Simulation summary

r²SCAN+rVV10 gives the etch step (*O)3SiF + HF(g) + HF(g) → (*O)2SiF2 + *OH + HF(g) (HF breaking the Si-O back bond, with a second HF as the proton's relay) on amorphous SiO2 with 1.4 free OH per nm² (at the Si that starts bonded to F at 1.58, O at 1.63, O at 1.63 and O at 1.65 Å, whose 1.65 Å bond breaks, 1.45 nm² cell) (remark: one patch of a glass that a learned potential made; one site of one small amorphous model; the surface is metastable, as it has a lower form) a highest occupied level of the slab (before the step, relative to vacuum) of -8.04 eV and a lowest unoccupied level of the slab (before the step, relative to vacuum) of -2.22 eV.